Computed values

Zr (space group P63/mmc), in shear on (0001) along [1-100], other stresses relaxed; r2SCAN (remark: this method missed its lab check); ideal shear strength (first maximum of the true stress) 3.84 GPa; normalized ideal shear strength τ_max/G 0.114